When aluminium diboride (space group P6/mmm) (ε_[11-20] = -1.2%, uniaxial) is calculated with DFT-PBEsol, the DOS within ~0.2 eV of E_F is 0.124 states/eV per atom, the energy relative to the unstrained structure is 2.234 meV per atom and the σ_uniaxial (tensile > 0) is -7.082 GPa. We ran DFT (LDA) on Au2Al3 (space group P-3m1) (on the lattice of Pt2Al3) and found that its DOS within ~0.2 eV of E_F is 0.234 states/eV per atom. We ran DFT-PBEsol on Ga1 Lu3 Zn2 (space group P4/mmm) (with the lattice vectors of Y3Zn2Ga) and found that its DOS within ~0.2 eV of E_F is 0.743 states/eV per atom, its Drude plasma energy ħω_p averaged over directions is 4.140 eV, its free-carrier plasma energy in the ab plane is 4.223 eV, its Drude plasma energy ħω_p along the c axis is 3.968 eV, its directionally averaged resistivity–mean free path product is 13.77 10⁻¹⁶ Ω m² and its in-plane ρλ product is 13.24 10⁻¹⁶ Ω m². We ran PBEsol+SOC on ordered Hf0.25Zr0.75Zn (space group Im-3m) and found that its DOS within ~0.2 eV of E_F is 0.271 states/eV per atom. We ran rSCAN on Cu7 Rh1 (space group Fm-3m) and found that its DOS within ~0.2 eV of E_F is 0.435 states/eV per atom. We ran hybrid DFT (HSE06) on InP (space group I4/m) (at 1 GPa) and found that its DOS within ~0.2 eV of E_F is 0.391 states/eV per atom. When Ge1 Nb1 Ni1 (space group P4/nmm) is calculated with DFT (LDA), the DOS within ~0.2 eV of E_F is 0.843 states/eV per atom. We ran mBEEF on Ru2NiAl3 (space group Cmmm) and found that its DOS within ~0.2 eV of E_F is 0.229 states/eV per atom. We ran DFT-PBEsol on corundum V2O3 (space group R-3c) (-3% biaxial strain in the (10-10) plane) and found that its DOS within ~0.2 eV of E_F is 0.410 states/eV per atom, its spin polarization near the Fermi level is 41.40 %, its largest local magnetic moment (spin contribution) is 0.829 Bohr magnetons, its energy relative to the unstrained structure is 20.76 meV per atom and its mean biaxial stress (tension positive) is -10.98 GPa. As measured, unstrained V2O3 (R-3c) has an ordered moment of 1.2 μB (for V). We ran DFT (r2SCAN) on Ba1 Ca1 Cu4 Si4 (space group Cmmm) and found that its DOS within ~0.2 eV of E_F is 0.358 states/eV per atom. When Hf2Pt2ZnHg (space group C2/m) (+1.6% biaxial strain in the (001) plane) is calculated with r²SCAN+SOC, the DOS within ~0.2 eV of E_F is 0.343 states/eV per atom, the energy relative to the unstrained structure is 6.710 meV per atom and the mean biaxial stress (tension positive) is 3.719 GPa. We ran DFT-PBEsol on As2 In4 N1 P1 (space group R3m) and found that its DOS within ~0.2 eV of E_F is 0.098 states/eV per atom. We ran DFT-PBEsol on Ta3Nb4 (space group I4/mmm) (-0.8% biaxial strain in the (001) plane) and found that its DOS within ~0.2 eV of E_F is 1.455 states/eV per atom, its energy relative to the unstrained structure is 1.294 meV per atom and its mean biaxial stress (tension positive) is -1.722 GPa. When Ni1 Pd1 Sr1 (space group Imma) is calculated with DFT (LDA), the DOS within ~0.2 eV of E_F is 0.697 states/eV per atom. When Zr3SiO (space group Cmcm) is calculated with DFT (r2SCAN), the DOS within ~0.2 eV of E_F is 0.322 states/eV per atom. When Pb1 Pd7 (space group I4/mmm) is calculated with LDA (VWN), the DOS within ~0.2 eV of E_F is 1.300 states/eV per atom.